Computed values

| compound | space group | system | method | result |
|---|---|---|---|---|
| TiNbGe2 | Cmmm, no. 65 | (100) slab, 5.4 Å film | PBEsol | density of states within about 0.2 eV of the Fermi level 1.053 states/eV per atom |
| delafossite PtCoO2 | - | (11-20) slab, 5.6 Å film | PBE | density of states within about 0.2 eV of the Fermi level 0.605 states/eV per atom |
| hcp Fe | P6_3/mmc, no. 194 | - | r²SCAN | density of states within about 0.2 eV of the Fermi level 1.089 states/eV per atom; mean Fermi velocity 4.021 10⁵ m/s |
| anatase IrO2 | - | - | PBEsol | density of states within about 0.2 eV of the Fermi level 0.593 states/eV per atom |